formula	symmetry	case	functional	ε∞ (AMSET input)
WMoTe4	Cm	temperature: 600, bands: hse06, carriers: holes, doping: 19	perturbation theory (r2SCAN)	13.8
Cu2ZnGeTeS3	Cm	-	perturbation theory (r2SCAN)	9.7
Cu4TiSe4	R3m	temperature: 900, bands: hse06, carriers: electrons, doping: 19	perturbation theory (r2SCAN)	10.5
TaCoGe	F-43m	temperature: 300, bands: hse06, carriers: holes, doping: 19	perturbation theory (r2SCAN)	18.2
InGaAs2	I-42d	temperature: 300, bands: hse06, carriers: holes, doping: 19	perturbation theory (r2SCAN)	12.2
Zn2Ni3O8	C2/m	-	perturbation theory (r2SCAN+U)	8.9
CsSnSb	P3m1	temperature: 600, bands: hse06, carriers: holes, doping: 19	perturbation theory (r2SCAN)	11.0
KBaBiUO7	P21/m	-	perturbation theory (r2SCAN)	4.4
half-Heusler ScPdBi	F-43m	temperature: 300, bands: hse06, carriers: holes, doping: 19	perturbation theory (r2SCAN)	22.1
barium diselenide	C2221	temperature: 600, bands: hse06, carriers: electrons, doping: 19	perturbation theory (r2SCAN)	6.6
Cu2HfSe3	C2/m	temperature: 900, bands: hse06, carriers: holes, doping: 19	perturbation theory (r2SCAN)	9.6
Ba4Zn4Sn19	I-43m	temperature: 600, bands: hse06, carriers: holes, doping: 19	perturbation theory (r2SCAN)	27.2
BaAgScTe3	Pnma	temperature: 600, bands: hse06, carriers: electrons, doping: 19	perturbation theory (r2SCAN)	8.7
CuAu-ordered copper indium sulfide	P-4m2	-	perturbation theory (r2SCAN)	9.0
Te2Se	C2	temperature: 300, bands: hse06, carriers: holes, doping: 19	perturbation theory (r2SCAN)	15.9
Ag3CuSi2Te6	P-1	-	perturbation theory (r2SCAN)	9.6